barium copper phosphide BaCu4P2 (space group No. 166) by r2SCAN -> lattice parameter a 4.059 Å, unit-cell parameter c 24.44 Å, calculated density 6.478 g/cm^3, ⟨dNN⟩ 2.475 Å
Zr2Ta2SiGe (space group No. 74) by r2SCAN -> lattice parameter a 5.431 Å, b-axis length 5.432 Å, unit-cell parameter c 14.95 Å, calculated density 9.712 g/cm^3, ⟨dNN⟩ 2.750 Å, shortest bond length from Zr to its first coordination sphere 2.810 Å
KCdSbCl6 (space group No. 149) by r2SCAN -> lattice parameter a 6.884 Å, unit-cell parameter c 6.790 Å, calculated density 2.896 g/cm^3, ⟨dNN⟩ 2.703 Å, average nearest-neighbor distance around Cl (CN = 2) 2.658 Å
Cd4HgSeTe4 (space group No. 82) by HSE06 -> lattice parameter a 10.24 Å, unit-cell parameter c 6.480 Å, calculated density 6.058 g/cm^3, ⟨dNN⟩ 2.757 Å, shortest bond length from Se to its first coordination sphere 2.680 Å, distance from Se to its farthest first-shell neighbor 2.680 Å